Calculated properties

formula  system  method  remark  result
bare W(110) surface  tetrakis(dimethylamido)hafnium adsorbed on a full inhibitor layer of tris(dimethylamino)(methyl)silane (bound by SiMe(NMe2)3 → SiC5H15N2* + C2H6N*; 1.3 per nm²), less one molecule per cell,, A = 1.48 nm² per cell  transition-state theory on optB88-vdW//r²SCAN+rVV10  not checked against measurements; with estimated vibrations  Arrhenius activation energy for molecular desorption (250 °C) 1.77 eV; lg(k_des/s⁻¹), molecular desorption, T = 150 °C 2.5; lg(k_des/s⁻¹), molecular desorption, T = 250 °C 6.6; lg(k_des/s⁻¹), molecular desorption, T = 350 °C 9.3
methylated amorphous SiO2 (a model of SiOCH), with 2.8 Si-CH3 and 1.4 OH per nm², carrying the product of Mo(CO)6 → Mo(CO)5* + CO  reaction Mo(CO)5* + H2 → Mo(CO)4(H2)* + CO, A = 1.45 nm² per cell  ωB97M-V//r²SCAN+rVV10  not checked against measurements; one patch of a glass that a learned potential made; the ligand could probably leave far faster unaided; the slab may have a lower form  Ea from the adsorbed state 1.27 eV; ETS relative to the separated reactants 1.16 eV
amorphous Si3N4 surface with 4.3 NH2 nm⁻² and 4.3 NH nm⁻²  H2O adsorbed on a full inhibitor layer of butyltrihydroxysilane (bound by Si(nBu)(OH)3 + NH2* → SiC4H11O3* + NH3; 3.4 per nm²), 1.16 nm² supercell, gas pressure 10 Pa  transition-state theory on optB88-vdW//r²SCAN+rVV10  r2SCAN+rVV10 missed its lab check on layers' densities and losses; one patch of a glass that a learned potential made; the slab has a lower form  log10 θeq of the intact molecule at 250 °C, neglecting reactions -7.3
amorphous Al2O3 with 7.2 OH/nm²  reaction Mo(CO)6 → Mo(CO)5* + CO at a full inhibitor layer of octylphosphonic acid (bound by OctPO3H2 → OctPO3H2*; 4.5 per nm²), less one molecule per cell,, A = 1.11 nm² per cell  r²SCAN+rVV10  not checked against measurements; a higher saddle may lie on the way; an unconfirmed saddle; one patch of a glass that a learned potential made; the reference layer relaxed to a lower form; the slab has a lower form  ETS relative to the separated reactants 1.80 eV; Ea from the adsorbed state 2.41 eV
amorphous HfO2 with 6.7 OH/nm²  GeCl4 adsorbed, A = 1.19 nm² per cell  transition-state theory on r²SCAN+rVV10  not checked against measurements; one patch of a glass that a learned potential made  Arrhenius activation energy for molecular desorption (250 °C) 1.24 eV; lg(A/s⁻¹) for desorption of the undissociated molecule, T = 250 °C 17.8; lg(k_des/s⁻¹), molecular desorption, T = 150 °C 3.0; lg(k_des/s⁻¹), molecular desorption, T = 250 °C 5.8; lg(k_des/s⁻¹), molecular desorption, T = 350 °C 7.8; lg(k_des/s⁻¹), molecular desorption, T = 450 °C 9.1
clean TiN (100) facet  tricarbonyl(trimethylenemethane)ruthenium adsorbed on a full inhibitor layer of pinacolborane (bound by HBpin → HBpin*; 2.2 per nm²), less one molecule per cell,, A = 1.78 nm² per cell  r²SCAN+rVV10  its electronic state is in doubt; the inhibitors move aside, over an unknown barrier  d_min(O_molecule–Ti_surface) 2.43 Å; vertical position of the precursor's Ru atom relative to the topmost non-hydrogen atom of the unperturbed layer, positive above -0.3 Å; net Bader charge on the adsorbed molecule -0.13 e
bare Ru(0001) surface  reaction Hf(NMe2)4 → Hf(NMe2)3* + NMe2* (Hf(NMe2)4 = tetrakis(dimethylamido)hafnium) at a full inhibitor layer of butylsilane (bound by SiH3(nBu) → SiC4H10* + H2; 6.3 per nm²), 1.57 nm² supercell, gas pressure 10 Pa  transition-state theory on rev-vdW-DF2//r²SCAN+rVV10  not checked against measurements; a surface atom is drawn up, over an unknown barrier; from a constrained structure, not a true saddle; its electronic state is in doubt; the inhibitors move aside, over an unknown barrier; the reference layer relaxed to a lower form; with estimated vibrations  Arrhenius Ea of the reaction from the adsorbed state at 250 °C 6.96 eV; log10[k(250 °C)/s⁻¹] for the adsorbed precursor state reacting -58.4; log10 of the fraction of impinging molecules that react at 250 °C -73.0
Si(100)-(2×1) with Cl-Si-Si-Cl surface dimers (one Cl per dimer atom)  reaction MoOCl4 → MoOCl4 (which only trades Cl with the surface, and is left with no bond to it), A = 1.18 nm² per cell  optB88-vdW//r²SCAN+rVV10  not checked against measurements; a product has no bond to the surface, and might desorb  ΔE_rxn (separated reactants → adsorbed products) -0.40 eV
bare Cu(111) surface  HfCl4 adsorbed on a full inhibitor layer of thiophene (bound by thiophene → C4H3S* + ½ H2; 4.7 per nm²), less one molecule per cell,, A = 1.48 nm² per cell  transition-state theory on optB88-vdW//r²SCAN+rVV10  not checked against measurements; the inhibitors move aside, over an unknown barrier; with estimated vibrations  lg(k_des/s⁻¹), molecular desorption, T = 150 °C 12.5
amorphous MoO3 with 4.1 OH per nm² (a model of molybdenum's native oxide)  reaction O-H* + Hf(NMe2)4 → O-Hf(NMe2)3* + HNMe2 (Hf(NMe2)4 = tetrakis(dimethylamido)hafnium) at a full inhibitor layer of bis(dimethylamino)dimethylsilane (bound by SiMe2(NMe2)2 + H* → SiC4H12N* + C2H7N; 2.0 per nm²), less one molecule per cell,, 1.46 nm² cell, gas at 10 Pa  transition-state theory on rev-vdW-DF2//r²SCAN+rVV10  not checked against measurements; its electronic state is in doubt; one patch of a glass that a learned potential made; with estimated vibrations  EA (Arrhenius) for volatile product desorption at 250 °C 0.84 eV; lg(k_des/s⁻¹) for gaseous product desorption, T = 250 °C 10.7
a-Si2N2O with NH2, OH and NH surface densities of 1.7, 3.4 and 3.4 nm⁻²  methoxo(methyl)bis(methylcyclopentadienyl)hafnium adsorbed, 1.18 nm² supercell, gas pressure 10 Pa  transition-state theory on optB88-vdW//r²SCAN+rVV10  not checked against measurements; one patch of a glass that a learned potential made; the slab has a lower form  log10 θeq of the intact molecule at 250 °C, neglecting reactions -2.6
OH-terminated a-WO3 (4.1 OH/nm²) as a model for tungsten native oxide  reaction O-[C5H13O2Si]* + HfCl4 → O-HfCl3* + [C5H13O2Si]Cl at a full inhibitor layer of trimethoxy(propyl)silane (bound by Si(nPr)(OMe)3 + H* → SiC5H13O2* + CH4O; 2.0 per nm²), less one molecule per cell,, A = 1.46 nm² per cell  HSE06-D3(BJ)//r²SCAN+rVV10  not checked against measurements; one patch of a glass that a learned potential made  E(separated products) − E(separated reactants) -0.05 eV